Computed values

Task: estimate the r2SCAN+rVV10 result for AcGaO3 (space group #160).
Answer: lowest optical phonon frequency -106 1/cm and top of the phonon spectrum at Γ with the LO–TO correction applied 757 1/cm

Q: What does r2SCAN+rVV10 give for AsK3Se3 (space group #198)?
A: The lowest optical phonon frequency is 37 1/cm, the top of the phonon spectrum at Γ with the LO–TO correction applied is 253 1/cm and the K vibrational wavenumber (in phase with its own images) is 117 1/cm.

Q: What does r2SCAN+rVV10 give for AgRb2Se4V (space group #70)?
A: The lowest optical phonon frequency is 14 1/cm, the top of the phonon spectrum at Γ with the LO–TO correction applied is 371 1/cm and the Rb vibrational wavenumber (in phase with its own images) is 75 1/cm.

Q: What does r2SCAN+rVV10 give for AlF4Li (space group #65)?
A: The lowest optical phonon frequency is 81 1/cm, the top of the phonon spectrum at Γ with the LO–TO correction applied is 841 1/cm and the total bandwidth of hyperbolic dispersion is 540 1/cm.

Task: estimate the r2SCAN+rVV10 result for Ba2Br6Sr (space group #139).
Answer: lowest optical phonon frequency 36 1/cm and phonon ω_max 159 1/cm

Task: estimate the r2SCAN+rVV10 result for C2HgN2O2 (space group #166).
Answer: lowest optical phonon frequency 42 1/cm, top of the phonon spectrum at Γ with the LO–TO correction applied 2334 1/cm, total bandwidth of hyperbolic dispersion 161 1/cm and lowest IR-active phonon frequency 42 1/cm

Q: What does r2SCAN+rVV10 give for LiO3V (space group #161)?
A: The lowest optical phonon frequency is 188 1/cm and the top of the phonon spectrum at Γ with the LO–TO correction applied is 933 1/cm.

Q: What does r2SCAN+rVV10 give for InS2Tl (space group #227)?
A: The lowest optical phonon frequency is 43 1/cm and the top of the phonon spectrum at Γ with the LO–TO correction applied is 278 1/cm.

Q: What does r2SCAN+rVV10 give for I6Ra2Sr (space group #71)?
A: The lowest optical phonon frequency is 36 1/cm and the phonon ω_max is 119 1/cm.